Simulation summary

* MgF2(101)/rhombohedral GeTe(11-20) interface, lattice match 2: r²SCAN+rVV10 work of separation per unit area 0.245 J m-2, shortest interfacial contact distance 2.81 Å, interfacial dipole energy 0.214 eV
* PbS(110)/MnO(100) stack: r²SCAN+rVV10 with HSE06 band edges barrier height for holes going from PbS to MnO 0.446 eV, barrier height for electrons going from MnO to PbS -2.12 eV
* ZnF2(110)/HfSiO4(100) stack: r²SCAN+rVV10 with HSE06 band edges barrier height for holes going from ZnF2 to HfSiO4 -0.626 eV, barrier height for electrons going from HfSiO4 to ZnF2 -1.76 eV
* Zn4In2O7 [P63/mmc]: HSE06 theoretical bandgap 2.27 eV